Calculated properties

1. SnCuO₂ (P6₃/mmc): DFT (r2SCAN) lowest zone-centre optic mode frequency (negative when imaginary) 20.08 1/cm
2. RhRuLa (Imma): hybrid DFT (HSE06) lowest zone-centre optic mode frequency (negative when imaginary) 86.31 1/cm
3. Cu₄AgLi₅ (Cmmm), -1.5% uniaxial strain along [100]: DFT (r2SCAN) lowest zone-centre optic mode frequency (negative when imaginary) 55.01 1/cm
4. B₂NP (P3m1): hybrid DFT (HSE06) lowest zone-centre optic mode frequency (negative when imaginary) 288.4 1/cm
5. AuPdTi₂La (I4mm): DFT (r2SCAN) lowest zone-centre optic mode frequency (negative when imaginary) 94.17 1/cm
6. CuSiAsS (R3m): DFT (LDA) lowest zone-centre optic mode frequency (negative when imaginary) 70.84 1/cm
7. InGa5As6 (P-4m2): DFT (PBEsol) lowest zone-centre optic mode frequency (negative when imaginary) 44.58 1/cm, average lattice thermal conductivity at 300 K 18.82 W m-1 K-1, κph(300 K) perpendicular to the c axis 20.96 W m-1 K-1, κL,c(300 K) 14.55 W m-1 K-1, κl,avg (300 K, no isotope scattering) 19.01 W m-1 K-1
8. Sr₂CsO₆I (R3̄): PBEsol+D3(BJ) lowest zone-centre optic mode frequency (negative when imaginary) 57.43 1/cm, average high-frequency dielectric constant 3.395, long-wavelength index of refraction (isotropic average) 1.843, birefringence n∥ − n⊥ relative to the optic axis 0.011